amorphous Ga-Zn oxide (Ga:Zn = 1:5), O atom (neighbours Ga at 1.77 Å (which has 3 O), Zn at 1.96 Å (4 O), Zn at 2.02 Å (4 O); 1.86 Å from the defect) at an O vacancy (charge +2; the missing O was bonded to 1 Ga and 2 Zn; nearest metals Zn at 2.0 Å, Ga at 2.0 Å, Zn at 2.5 Å, Zn at 3.2 Å and Ga at 3.2 Å), 1 eV broadening, energy scale calibrated to ZnO's measured peak by r²SCAN with half a core hole (remark: not checked against measurements; a learned potential made the glass) → X-ray absorption cross-section σ at O K-edge peak 1 of 5 0.83 Mb, O K-edge absorption cross section at the 2nd of 5 peaks 0.82 Mb, σ_abs at the 3rd of 5 O K-edge peaks 1.09 Mb, O K-edge absorption cross section at the 4th of 5 peaks 0.54 Mb, O K-edge absorption cross section at the 5th of 5 peaks 0.61 Mb
adsorbed NH₂ on CoAl(110) (mixed Al/Co termination, I precoverage 3.3 nm⁻²), 0.91 nm² cell by RPBE//rev-vdW-DF2 (remark: the same calculation in rev-vdW-DF2 missed its lab check on clean surfaces) → formation energy relative to NH₃(g) and H₂(g) -0.18 eV, E_ads − E_ads(clean surface), positive if weaker -0.07 eV